Al2O4Pb [Ama2, No. 40] by DFT-r2SCAN => formation energy from the elements -2.73 eV/atom
high-temperature Cl8Na2Ti3 by r2SCAN+U => formation energy from the elements -1.94 eV/atom
LaMgGa [P-62m] by r2SCAN+rVV10 => formation energy from the elements -0.54 eV/atom
In3PTe3 [R3m, No. 160] by r2SCAN+rVV10 => formation energy from the elements -0.37 eV/atom
Ba2O6ScU [Fm-3m, No. 225] by DFT-r2SCAN => formation energy from the elements -3.58 eV/atom
F2O6P2Zr [P-3m1, No. 164] by HSE06+D3 => formation energy from the elements -2.88 eV/atom
BaLaMgRuO6 [I-4] by DFT-r2SCAN => formation energy from the elements -2.65 eV/atom
Ag5Al2 [C2/c, No. 15] by DFT-r2SCAN => formation energy from the elements -0.04 eV/atom